Computed values

HSE06 ΔSCF on r²SCAN geometries gives a Zn atom (neighbours O at 1.84, 1.87 and 1.96 Å; nearest metal Zn at 2.79 Å) in non-crystalline In–Ga–Zn oxide with [In]:[Ga]:[Zn] = 1:2:1 (pristine structure from quench run 8) (remark: not checked against measurements; a learned potential made the glass) a ΔBE(Zn 2p) relative to the Zn mean in the defect-free film of 0.10 eV.